crystal & space group & case & functional & theoretical Eg [eV] \\
\hline
MgZnTe2 & I-42d & ε_biax = +1% in the (110) plane, all other strains zero & DFT-r2SCAN & 2.3 \\
Lu3Zn2Ga & P4/mmm & cell parameters taken from Y3Zn2Ga & optB88-vdW & 0.0 \\